First-principles data

ordered In0.375Ga0.375Al0.25P (#160) by HISS+SOC → theoretical E_gap 2.09 eV
B3P2Sb (Imm2), +3.6% uniaxial strain along [100] by PET-OMat-S (machine-learned potential) → average volume per atom 14.0 Å³ per atom
In3Al3P2As4 (#156) by HSE06 → compression modulus 70 GPa
Cu2Au2SnPbO4 (#5) by HSE06 → average volume per atom 16.3 Å³ per atom
m-hafnium(IV) oxide by PBEsol → lowest zone-center optical phonon frequency (negative if imaginary) 118.3 cm-1, mean phonon thermal conductivity κph at a temperature of 300 K 12.98 W m⁻¹ K⁻¹, average lattice thermal conductivity of the isotopically pure crystal at 300 K 13.03 W m⁻¹ K⁻¹ [experimental value: thermal conductivity = 1.14 W/(m K) (monoclinic)]
MgSc2B6 (#191) by HSE06 → theoretical E_gap 0.00 eV
TiMnPt2 (I4/mmm) by PBEsol+SOC → magnetic moment 0.86 μB per atom
Co3ZnC (Pm-3m) by PBEsol → formation enthalpy -0.07 eV/atom